## Ag3Cu3SnBi (Pmm2)
DFT-PBEsol results
cell volume per atom: 17.1 Å³/atom

## Ba2LiScO4 (P4/mmm)
DFT-PBEsol results
cell volume per atom: 16.9 Å³/atom